gaseous LaF3, name: lanthanum trifluoride by B2GP-PLYP-D3(BJ)//ωB97X-D3(BJ) (remark: an electronic state is unsure) => IE_v 13.28 eV
gaseous CH3I, name: iodomethane by ωB97M-V//ωB97X-D3(BJ) => IE_v 9.38 eV, adiabatic IE 9.31 eV
gaseous Ru(NH2), name: amidoruthenium by CCSD(T)//ωB97X-D3(BJ) (remark: not checked against measurements) => IE_v 7.26 eV, adiabatic IE 7.27 eV, vertical first electron affinity 0.85 eV
gaseous CoMe2, name: dimethylcobalt by B2GP-PLYP-D3(BJ)//ωB97X-D3(BJ) (remark: not checked against measurements; not a one-electron transition, so may not be a spectrum's first strong band) => IE_v 8.65 eV
gaseous NbOBr2, name: dibromooxoniobium by PBE0-D3(BJ)//ωB97X-D3(BJ) (remark: not checked against measurements) => IE_v 8.83 eV, adiabatic IE 8.44 eV, vertical first electron affinity 2.03 eV, electron affinity E(optimized neutral) − E(optimized anion) 2.27 eV, vertical detachment energy of the anion 2.52 eV
gaseous GaMe2(nBu), name: butyldimethylgallium by ωB97M-V//ωB97X-D3(BJ) => IE_v 8.93 eV
gaseous OsMe2, name: dimethylosmium by B2GP-PLYP-D3(BJ)//ωB97X-D3(BJ) (remark: not checked against measurements) => IE_v 7.54 eV, adiabatic IE 7.51 eV, electron affinity E(optimized neutral) − E(optimized anion) 1.02 eV, vertical detachment energy of the anion 1.97 eV
gaseous In(vinyl), name: vinylindium by PBE0-D3(BJ)//ωB97X-D3(BJ) (remark: not checked against measurements) => IE_v 7.60 eV, adiabatic IE 7.38 eV, vertical first electron affinity 0.23 eV, electron affinity E(optimized neutral) − E(optimized anion) 0.32 eV, vertical detachment energy of the anion 0.32 eV
gaseous CF, name: carbon monofluoride by CCSD(T)//ωB97X-D3(BJ) (remark: not checked against measurements) => IE_v 9.47 eV, vertical first electron affinity 0.08 eV, vertical detachment energy of the anion 0.78 eV
gaseous SiH2FCl, name: chlorofluorosilane by r²SCAN-D4//ωB97X-D3(BJ) (remark: this method's mean absolute error is over its lab check's limit) => IE_v 11.53 eV
gaseous InMe(NCO), name: (isocyanato)(methyl)indium by ωB97M-V//ωB97X-D3(BJ) (remark: not checked against measurements) => IE_v 7.98 eV, adiabatic IE 6.93 eV, vertical first electron affinity 1.77 eV, electron affinity E(optimized neutral) − E(optimized anion) 2.24 eV, vertical detachment energy of the anion 2.53 eV
gaseous ZrF4(SMe2), name: (dimethyl sulfide)tetrafluorozirconium by PBE0-D3(BJ)//ωB97X-D3(BJ) (remark: not checked against measurements) => IE_v 10.05 eV, adiabatic IE to a weakly bound cationic complex of fragments 8.86 eV, adiabatic electron affinity (AEA) with the anion as a loose complex of fragments 0.58 eV, VDE of the anion (dissociated into weakly bound fragments) 4.07 eV
gaseous WO2H(OiPr), name: hydrido(isopropoxo)dioxotungsten by ωB97M-V//ωB97X-D3(BJ) (remark: not checked against measurements) => IE_v 11.02 eV, adiabatic IE 10.47 eV, vertical first electron affinity 0.49 eV, electron affinity E(optimized neutral) − E(optimized anion) 1.25 eV, vertical detachment energy of the anion 2.27 eV
gaseous GaClI, name: chloroiodogallium by PBE0-D3(BJ)//ωB97X-D3(BJ) (remark: not checked against measurements) => IE_v 8.69 eV, adiabatic IE 7.77 eV, electron affinity E(optimized neutral) − E(optimized anion) 3.03 eV
gaseous Ti(OEt), name: ethoxotitanium by CCSD(T)//ωB97X-D3(BJ) (remark: not checked against measurements; a ground state's spin is unsure) => IE_v 6.15 eV, adiabatic IE 5.92 eV, vertical first electron affinity 0.83 eV, electron affinity E(optimized neutral) − E(optimized anion) 0.90 eV
gaseous GaCl3(NCMe), name: (acetonitrile)trichlorogallium by ωB97M-V//ωB97X-D3(BJ) (remark: not checked against measurements) => IE_v 10.74 eV, adiabatic IE 9.90 eV, adiabatic electron affinity (AEA) with the anion as a loose complex of fragments 1.54 eV, VDE of the anion (dissociated into weakly bound fragments) 3.74 eV